Calculated properties

Crystal, Symmetry, System, Functional, Result
platinum, No. 225, "substitutional P (Pt site) at the 1/2⟨110⟩ dislocation of 60° character, slip vector 1/2⟨110⟩ on (111), line sense along ⟨110⟩, one defect per 8.3 Å of dislocation length", GGA-PBEsol, dNN(P) in the bulk 2.33 Å; Löwdin partial charge of P in bulk material -0.09 e
gallium(III) arsenide, No. 216, "P substituting for As at the Ga core of a 90° Shockley partial, Burgers vector 1/6⟨112⟩, line along ⟨110⟩, glide plane (111), core structure: glide set, with the double-period reconstruction, one defect per 16.0 Å of line", r²SCAN, "dNN(P) at the dislocation core, q = 0 2.33 Å; Löwdin charge on P at the dislocation core in charge state 0 -0.07 e; distance from the dislocation core center to the most stable site, q = 0 4.5 Å; ΔV/V (Voronoi) of its most favorable site in the clean core (q = 0) -3.4 %"